Calculations on the V2O5 (1 1 -1) surface (Cc, no. 9) with r²SCAN (remark: may be polar) yield a surface energy per unit area of 0.5 J/m2.
With r²SCAN+rVV10, we obtain for the Cr2Se2IBr (1 2 1) surface (Imm2, no. 44) (remark: may be polar) a surface energy per unit area of 0.5 J/m2.